First-principles data

Ba2SiGeO6 in No. 4 by vdW-DF-cx (remark: doubtful: it includes the strain energy of another functional's geometry) => enthalpy of mixing ΔH_mix from the P212121 end members BaGeO3 and BaSiO3 4.060 meV per atom